Calculated properties

cubic rubidium hexafluorogermanate; PBE; average high-frequency dielectric constant: 1.947; directionally averaged long-wavelength refractive index: 1.395; birefringence Δn (ne − no): 0.000 [measured: Rb2GeF6 (phase not stated): refractive index = 1.3961 (at 589 nm, middle principal value)]